Simulation summary

crystal; space group; case; theory; remark; result
gaseous MoCl2(OH); -; name: dichloro(hydroxo)molybdenum; B2GP-PLYP-D3(BJ)//ωB97X-D3(BJ); not checked against measurements; "vertical ionization energy 8.83 eV; adiabatic ionization energy 8.34 eV; vertical electron affinity 1.20 eV; adiabatic electron affinity 1.77 eV; anion vertical detachment energy 2.85 eV"
copper; Fm-3m; W on Cu's site at the top of the slip by 1/6[11-2] on (111); DFT-r2SCAN; not checked against measurements; "segregation energy (on the site nearest the fault plane, negative if bound) 0.005 eV; segregation energy (on the lowest site near the fault, negative if bound) -0.008 eV; change in the fault energy per 1% of sites (estimated for a dilute random solution) 0.8 mJ/m²"
amorphous Si3N4 with 4.3 NH2 and 4.3 NH per nm²; -; reaction Mo(cht)(CO)3 → Mo(cht)(CO)2* + CO (Mo(cht)(CO)3 = tricarbonyl(cycloheptatriene)molybdenum), 1.16 nm² cell; r2SCAN+rVV10; "this method missed its lab check on barriers; its edge-sharing tetrahedra may be unusually reactive; one patch of a glass that a learned potential made; the slab has a lower form"; "activation barrier (from the adsorbed state) 1.49 eV; transition-state energy (relative to the separated reactants) 0.57 eV"
a-SiOCN (11 at.% H, Si40O40N18C10H14 supercell); -; reaction Si-N + HCl → Si-Cl + H-N of one molecule with one Si-N bond, at one 1.75 Å Si–N bond selected for a low-energy product, attacked Si coordinated by 2 O and 2 N, leaving N by 3 Si at 125° and 126° to that bond; r2SCAN+rVV10; "not checked against measurements; the glass is a bond-switching model"; energy of the molecule beside the bond before it reacts (relative to the free gas and the empty glass) -0.51 eV
Ta on Mo's site beside a vacancy of Se in free-standing monolayer 2H-MoSe2; -; -; DFT-HSE06; such values missed their lab check; "transition level above valence band (0/-1) 0.59 eV; transition level below conduction band (0/-1) 1.39 eV; transition level relative to the vacuum level (0/-1) -5.13 eV"
a 4-layer stack of WSe2 in AbA BcB CaC AbA stacking; -; sites lettered from the bottom, anions in capitals, doped by two symmetric gates, carriers at 300 K, atoms held fixed; r2SCAN+rVV10; not checked against measurements; "share of the carriers on layer 1 from the bottom with 3×10¹³ holes per cm² 0.15; share of the carriers on layer 2 from the bottom with 3×10¹³ holes per cm² 0.27; share of the carriers on layer 3 from the bottom with 3×10¹³ holes per cm² 0.32; share of the carriers on layer 4 from the bottom with 3×10¹³ holes per cm² 0.26; share of the carriers on layer 1 from the bottom with 1×10¹³ holes per cm² 0.07; share of the carriers on layer 2 from the bottom with 1×10¹³ holes per cm² 0.29"
ZnInGaO4; R3m; Zr on Ga's site, ordered model, charge +1, no free-carrier scattering, 1e20 defects/cm³; HSE06 (partly with r2SCAN force constants) + T-matrix and Boltzmann transport; "the same calculation in r2SCAN missed its lab check on dopants that give free carriers; the defect's scattering is probably a little low; the real, disordered material conducts heat much less well"; "mean phonon-defect scattering rate from the force-constant change alone (0.5 THz) 0.0038 ns⁻¹; mean phonon-defect scattering rate from the force-constant change alone (1 THz) 0.061 ns⁻¹; mean phonon-defect scattering rate from the force-constant change alone (1.5 THz) 0.32 ns⁻¹; mean phonon-defect scattering rate from the force-constant change alone (2 THz) 1.1 ns⁻¹; mean phonon-defect scattering rate from the force-constant change alone (3 THz) 34 ns⁻¹; mean phonon-defect scattering rate from the force-constant change alone (4 THz) 22 ns⁻¹"
polar orthorhombic (Pca21) ZrO2 with Sc on 6.25% of the cation sites and compensating vacancies on 1.56% of the O sites; -; clamped to the polar phase's (001) plane at +3% biaxial strain, in its own lowest orientation, one quasi-random Zr30Sc2O63 cell; DFT (LDA); not checked against measurements; energy relative to the polar Pca21 film -21.6 meV per formula unit